Computed values

| Crystal | Functional | Transition-state F–P bond length for the bond being broken [Å] | ν$_{imag}$ of the transition state (magnitude, slab frozen) [cm⁻¹] | q$_{Bader}$(ads) at the TS [e] | Change in forward activation energy on including zero-point energy [eV] |
|---|---|---|---|---|---|
| decomposition of the PF adsorbate to F and P adatoms on silicon-terminated Mo$_{5}$Si$_{3}$(110) | rev-vdW-DF2 | 1.81 | 137 | -0.66 | -0.02 |